DFT results

According to LAK on r2SCAN geometries, an O atom (bonded to 1 In, 1 Ga and 1 Zn; 3.06 Å from the defect) at interstitial H (charge -1; as H on metal; nearest metals Zn at 1.7 Å, In at 2.0 Å, In at 2.8 Å, Zn at 3.1 Å and Ga at 3.4 Å) in a-InGaZnO (In:Ga:Zn = 1:1:2) (remark: such values missed their lab check; a learned potential made the glass; usually not the lowest form at this charge) has a ¹⁷O QCC (C_Q) of 3.71 MHz.

According to HSE06 on r2SCAN geometries, an O atom (bonded to 3 In and 1 Zn; 2.83 Å from the defect) at interstitial H (charge -1; as H on metal; nearest metals Zn at 1.8 Å, In at 2.0 Å, In at 3.3 Å, In at 3.3 Å and In at 3.4 Å) in In-Zn-O in the amorphous phase (In:Zn at. ratio 5:1) (remark: such values missed their lab check; a learned potential made the glass; usually not the lowest form at this charge) has a ¹⁷O QCC (C_Q) of 3.81 MHz.